Calculated properties

vdW-DF2 gives CF<sub>3</sub>COOH on clean Ru(0001) (coverage 0.99 per nm², intact) a shortest C_ads–Ru_surf bond distance of 2.21 Å.